First-principles data

1. gas-phase proton-transfer reaction Ga(C<sub>2</sub>H<sub>5</sub>)<sub>3</sub> + N<sub>2</sub>H<sub>4</sub> → Ga(NH<sub>2</sub>NH)(C<sub>2</sub>H<sub>5</sub>)<sub>2</sub> + C<sub>2</sub>H<sub>6</sub>: r2SCAN-D4//ωB97X-D3(BJ) reaction enthalpy at 298 K -74.8 kJ/mol
2. gas-phase reaction ZrCp2(OtBu)2 → ZrCp2(OH)(OtBu) + Me2C=CH2: ωB97M-V//PBE0-D3(BJ) (remark: not checked against measurements) reaction enthalpy at 298 K 74.1 kJ/mol, Gibbs energy of reaction at 298 K and 1 bar 18 kJ/mol, Gibbs energy of reaction at 500 K and 1 bar -23 kJ/mol, Gibbs energy of reaction at 700 K and 1 bar -64 kJ/mol
3. the gas-phase reaction Zr(NMe2)4 + H2O → Zr(NMe2)3(OH) + HNMe2: PBE0-D3(BJ) (remark: not checked against measurements) reaction enthalpy at 298 K -56.8 kJ/mol, reaction entropy at 298 K and 1 bar 46 J/(mol K)
4. the gas-phase silylation Ta((CH3)3CN)(N(CH3)2)3 + Si2H6 → Ta((CH3)3CN)(N(CH3)2)2(SiH3) + SiH3N(CH3)2: ωB97M-V//ωB97X-D3(BJ) (remark: not checked against measurements) reaction enthalpy at 298 K 27.4 kJ/mol, Gibbs energy of reaction at 100 °C and 1 bar 11.7 kJ/mol, Gibbs energy of reaction at 200 °C and 1 bar 7.8 kJ/mol, Gibbs energy of reaction at 300 °C and 1 bar 4.1 kJ/mol, Gibbs energy of reaction at 400 °C and 1 bar 0.4 kJ/mol
5. the gas-phase reaction MoO2F → MoO2 + F: ωB97M(2)//PBE0-D3(BJ) reaction enthalpy at 298 K 571.7 kJ/mol
6. gas-phase reaction CoHBr → Co + HBr: ωB97M-V//PBE0-D3(BJ) (remark: not checked against measurements) reaction enthalpy at 298 K 193.1 kJ/mol, Gibbs energy of reaction at 298 K and 1 bar 161 kJ/mol, Gibbs energy of reaction at 500 K and 1 bar 140 kJ/mol, Gibbs energy of reaction at 700 K and 1 bar 120 kJ/mol
7. gas-phase reaction Al(acac)Cl2 → Al(CH3C(O)CHC(CH2)O)Cl + HCl, acac: acetylacetonate: ωB97M-V//PBE0-D3(BJ) (remark: not checked against measurements) reaction enthalpy at 298 K 296.2 kJ/mol
8. gas-phase reaction GeCl3(NHiPr) → GeHCl3 + HN=CMe2: r2SCAN-D4//PBE0-D3(BJ) (remark: not checked against measurements) reaction enthalpy at 298 K 100.7 kJ/mol
9. gas-phase reaction SiCl3(CH2CH2CH3) + SiH(NH2)3 → SiHCl2(CH2CH2CH3) + SiCl(NH2)3, second reactant: a molecular model of a hydride on nitride; surface modeled: silicon nitride: ωB97M-V//ωB97X-D3(BJ) (remark: not checked against measurements) reaction enthalpy at 298 K -17.9 kJ/mol, Gibbs energy of reaction at 100 °C and 1 bar -19.2 kJ/mol, Gibbs energy of reaction at 200 °C and 1 bar -19.6 kJ/mol, Gibbs energy of reaction at 300 °C and 1 bar -20.0 kJ/mol, Gibbs energy of reaction at 400 °C and 1 bar -20.5 kJ/mol
10. gas-phase reaction Cu(OEt) → CuH + MeCHO: CCSD(T)//PBE0-D3(BJ) (remark: not checked against measurements) reaction enthalpy at 298 K 56.7 kJ/mol
11. gas-phase formation of AlH(SiH<sub>3</sub>)(CH<sub>3</sub>) and CH<sub>4</sub> from AlH(CH<sub>3</sub>)<sub>2</sub> and SiH<sub>4</sub> by silylation: r2SCAN-D4//ωB97X-D3(BJ) (remark: not checked against measurements) reaction enthalpy at 298 K -5.1 kJ/mol
12. the gas-phase reaction Ru(C2H5)Cp(CO)2 → RuCp(CO)2 + C2H5: ωB97M(2)//PBE0-D3(BJ) (remark: not checked against measurements) reaction enthalpy at 298 K 237.1 kJ/mol
13. the gas-phase reaction TaF4(NHtBu) → TaF4(NH2) + Me2C=CH2: r2SCAN-D4//PBE0-D3(BJ) (remark: not checked against measurements) reaction enthalpy at 298 K 63.4 kJ/mol
14. oxidative addition reaction Pt(CH<sub>2</sub>CHCH<sub>2</sub>)<sub>2</sub> + HI → PtH(CH<sub>2</sub>CHCH<sub>2</sub>)<sub>2</sub>I in the gas phase: ωB97M-V//ωB97X-D3(BJ) (remark: this method missed its lab check on transition metals' reaction enthalpies; a species has a lower, rearranged form) reaction enthalpy at 298 K -24.2 kJ/mol, Gibbs energy of reaction at 100 °C and 1 bar 28.6 kJ/mol, Gibbs energy of reaction at 200 °C and 1 bar 43.1 kJ/mol, Gibbs energy of reaction at 300 °C and 1 bar 57.6 kJ/mol, Gibbs energy of reaction at 400 °C and 1 bar 72.0 kJ/mol
15. gas-phase reaction Hf(CH3)2Cp2 + Si(NH2)4 → Hf(CH3)(NH2)Cp2 + Si(CH3)(NH2)3, second reactant: a molecular model of an amino group; surface modeled: silicon nitride: PBE0-D3(BJ)//ωB97X-D3(BJ) (remark: not checked against measurements) reaction enthalpy at 298 K -35.7 kJ/mol
16. the gas-phase reaction MoOCl4 + Si(OSiH3)3 → MoCl4 + Si(O)(OSiH3)3, second reactant: a molecular model of an E′ centre, which is a threefold Si with an unpaired electron; surface modeled: silica: PBE0-D3(BJ)//ωB97X-D3(BJ) (remark: not checked against measurements; the pair has a much lower bound form, so the molecule may stay on the site instead) reaction enthalpy at 298 K -47.9 kJ/mol
17. the gas-phase protolysis Pt(acac)2 + HCl → Pt(acac)Cl + Hacac, Hacac: acetylacetone (enol), acac: acetylacetonate: PBE0-D3(BJ)//ωB97X-D3(BJ) (remark: the same calculation in ωB97M-V missed its lab check on transition metals' reaction enthalpies) reaction enthalpy at 298 K 107.5 kJ/mol
18. gas-phase formation of SiCl<sub>3</sub>CH<sub>2</sub>CH<sub>3</sub> and Al(C<sub>2</sub>H<sub>5</sub>)<sub>2</sub>Cl from SiCl<sub>4</sub> and Al(C<sub>2</sub>H<sub>5</sub>)<sub>3</sub> via ligand exchange: PW6B95-D3(BJ)//ωB97X-D3(BJ) (remark: not checked against measurements) reaction enthalpy at 298 K -115.6 kJ/mol
19. the gas-phase reaction Nb(NMe2)5 + NH3 → Nb(NH2)(NMe2)4 + HNMe2: ωB97M(2)//PBE0-D3(BJ) (remark: not checked against measurements) reaction enthalpy at 298 K 1.2 kJ/mol
20. the gas-phase reaction LaMe3 + NH3 → LaMe2(NH2) + CH4: ωB97M(2)//PBE0-D3(BJ) (remark: not checked against measurements) reaction enthalpy at 298 K -122.5 kJ/mol
21. gas-phase reaction Al(EtCp) → Al(CH3) + cyclo[C(CH2)CHCHCHCH]: CCSD(T)//PBE0-D3(BJ) (remark: not checked against measurements) reaction enthalpy at 298 K 243.8 kJ/mol
22. the gas-phase reaction SiBr3I → SiBr2I + Br: PBE0-D3(BJ) (remark: not checked against measurements) reaction enthalpy at 298 K 348.6 kJ/mol, reaction entropy at 298 K and 1 bar 152 J/(mol K)
23. gas-phase ligand exchange InCp + Al(CH3)3 → In(CH3) + Al(CH3)2Cp: CCSD(T)//ωB97X-D3(BJ) (remark: not checked against measurements) reaction enthalpy at 298 K 116.9 kJ/mol
24. gas-phase proton-transfer reaction MoO<sub>2</sub>Br<sub>2</sub> + HCl → MoO<sub>2</sub>BrCl + HBr: PW6B95-D3(BJ)//ωB97X-D3(BJ) (remark: the same calculation in ωB97M-V missed its lab check on transition metals' reaction enthalpies) reaction enthalpy at 298 K 5.8 kJ/mol
25. gas-phase formation of CH<sub>3</sub>Si(CH<sub>3</sub>)<sub>2</sub>SiH<sub>3</sub> and CH<sub>4</sub> from Si(CH<sub>3</sub>)<sub>4</sub> and SiH<sub>4</sub> by silylation: CCSD(T)//ωB97X-D3(BJ) (remark: not checked against measurements) reaction enthalpy at 298 K 6.1 kJ/mol
26. gas-phase reaction Sn(NEtMe)4 + H2O → Sn(NEtMe)3(OH) + HNEtMe: ωB97M(2)//PBE0-D3(BJ) (remark: not checked against measurements) reaction enthalpy at 298 K -31.5 kJ/mol
27. the gas-phase reaction WO2Cl2 + H2O → WO2Cl(OH) + HCl: r2SCAN-D4//PBE0-D3(BJ) (remark: not checked against measurements) reaction enthalpy at 298 K 14.1 kJ/mol
28. gas-phase reaction AlH2(OiPr) → AlH2(OH) + propene: ωB97M-V//PBE0-D3(BJ) (remark: not checked against measurements) reaction enthalpy at 298 K 56.9 kJ/mol, Gibbs energy of reaction at 298 K and 1 bar 7 kJ/mol, Gibbs energy of reaction at 500 K and 1 bar -28 kJ/mol, Gibbs energy of reaction at 700 K and 1 bar -63 kJ/mol
29. gas-phase reaction Al(iPr-amd)I2 → AlI2 + iPr-amd, iPr-amd: N,N'-diisopropylacetamidinate: RPBE//PBE0-D3(BJ) (remark: not checked against measurements) reaction enthalpy at 298 K 408.3 kJ/mol
30. gas-phase reaction SiH3OCH(CH2N(CH3)2)(CH3) → CH3N(CH3)CH2C(CH3)O + SiH4: r2SCAN-D4//PBE0-D3(BJ) (remark: not checked against measurements) reaction enthalpy at 298 K 143.7 kJ/mol
31. gas-phase reaction MoF6 + SiH4 → MoHF5 + SiH3F: ωB97M-V//PBE0-D3(BJ) (remark: not checked against measurements) reaction enthalpy at 298 K -5.5 kJ/mol, Gibbs energy of reaction at 298 K and 1 bar -16 kJ/mol, Gibbs energy of reaction at 500 K and 1 bar -23 kJ/mol, Gibbs energy of reaction at 700 K and 1 bar -30 kJ/mol
32. the gas-phase reaction SiHCl3 + NH3 → SiHCl2(NH2) + HCl: CCSD(T)//PBE0-D3(BJ) reaction enthalpy at 298 K 20.7 kJ/mol